| crystal | space group | method | result |
|---|---|---|---|
| Al3Nb3Si2C4 | P-3m1 | r²SCAN | E_form -0.2 eV/atom |
| Al2NbTi3 | P-3m1 | HSE06 | density of states within about 0.2 eV of the Fermi energy 0.750 states/eV per atom |